Simulation summary

LDA run on KNbSe₃ in #38 finished: formation energy per atom = -0.80 eV per atom
r²SCAN run on W₃Rh₅ in #38, at 4.5 GPa finished: unit-cell parameter a = 4.371 Å, b = 5.440 Å, unit-cell parameter c = 9.519 Å, volumetric mass density = 15.64 g/cm3, mean nearest-neighbour distance = 2.684 Å, shortest bond length from W to its first coordination sphere = 2.679 Å
PBEsol run on La₄N₂Se₃ in #15 (remark: without LO-TO splitting) finished: highest-frequency Γ mode without LO–TO splitting = 519 cm-1
r²SCAN run on WMoSi₄C₆ in #156 (remark: without LO-TO splitting) finished: highest-frequency Γ mode without LO–TO splitting = 817 cm-1